DFT results

Sr2AlFeO6 (Fm-3m, #225) by r2SCAN meta-GGA (remark: not the ground state; doubtful: the cell and its end members may not have kept one structure) => energy of mixing from SrFeO3 and SrAlO3 in the Pm-3m structure -41.97 meV/atom